First-principles data

crystal & space group & system & theory & formation energy [eV] \\
\hline
ordered Sn₀.₅Ge₀.₂₅Si₀.₂₅ & P3m1 & V_Sn (q = 0) center (next to 1 Ge and 3 Si), supercell size: 32 atoms, reference: pure elements & PET-OMAD-S (machine-learned potential) & 3.0 \\